Computed values

PBE run on L12 MnNi₃ [Pm-3m, No. 221] finished: near-Fermi-level density of states (DOS, window half-width ≈ 0.2 eV) = 0.985 states/eV per atom, avg. Fermi velocity vF = 2.451 10⁵ m/s, spin polarization ratio near the Fermi energy = 7.86 %, maximum atom-resolved spin moment = 3.020 μB; vs measured: ordered moment = 3.2 μB (for Mn, ordered alloy)
PBEsol run on orthorhombic ordered Zr₀.₇₅Ti₀.₂₅N [Pmmm, No. 47], ε_biax = +1.6% in the (010) plane finished: near-Fermi-level density of states (DOS, window half-width ≈ 0.2 eV) = 0.382 states/eV per atom
PBE run on rhombohedral IrPt [R-3m, No. 166] finished: near-Fermi-level density of states (DOS, window half-width ≈ 0.2 eV) = 1.290 states/eV per atom, avg. Fermi velocity vF = 4.988 10⁵ m/s
r2SCAN run on hexagonal CuMgO₂ [P-6m2, No. 187], ε_biax = -1% in the (0001) plane finished: near-Fermi-level density of states (DOS, window half-width ≈ 0.2 eV) = 0.438 states/eV per atom, avg. Fermi velocity vF = 2.992 10⁵ m/s, average in-plane normal stress (+ tensile, − compressive) = -2.365 GPa
r2SCAN+rVV10 run on trigonal cadmium silicon phosphide [P3m1, No. 156] finished: near-Fermi-level density of states (DOS, window half-width ≈ 0.2 eV) = 0.294 states/eV per atom, avg. Fermi velocity vF = 3.404 10⁵ m/s
PBE run on MoS₄Sn, freestanding sheet finished: near-Fermi-level density of states (DOS, window half-width ≈ 0.2 eV) = 0.390 states/eV per atom
RPBE run on monoclinic Fe₂NiPt [C2/m, No. 12] finished: near-Fermi-level density of states (DOS, window half-width ≈ 0.2 eV) = 0.847 states/eV per atom, avg. Fermi velocity vF = 3.165 10⁵ m/s, spin polarization ratio near the Fermi energy = -60.58 %, maximum atom-resolved spin moment = 2.814 μB
PBEsol run on orthorhombic CoFe₂ [Fmmm, No. 69], -3% biaxial strain parallel to (001), zero out-of-plane strain finished: near-Fermi-level density of states (DOS, window half-width ≈ 0.2 eV) = 0.814 states/eV per atom, avg. Fermi velocity vF = 3.534 10⁵ m/s, spin polarization ratio near the Fermi energy = -29.03 %, maximum atom-resolved spin moment = 2.426 μB
PBE run on hexagonal As₂Re₃S₃ [P-62m, No. 189], keeping the Re₃P₂S₃ lattice finished: near-Fermi-level density of states (DOS, window half-width ≈ 0.2 eV) = 0.637 states/eV per atom
AM05 run on tetragonal CHfNTi [P4/mmm, No. 123], ε_biax = +1% in the (001) plane finished: near-Fermi-level density of states (DOS, window half-width ≈ 0.2 eV) = 0.282 states/eV per atom, avg. Fermi velocity vF = 6.912 10⁵ m/s
SCAN run on tetragonal C₅V₃W₂ [I-4m2, No. 119] finished: near-Fermi-level density of states (DOS, window half-width ≈ 0.2 eV) = 0.605 states/eV per atom
PBE run on tetragonal Ca₂Cl₂O₂Pd [I4/mmm, No. 139], keeping the Ca₂CuO₂Cl₂ lattice (remark: doubtful) finished: near-Fermi-level density of states (DOS, window half-width ≈ 0.2 eV) = 0.240 states/eV per atom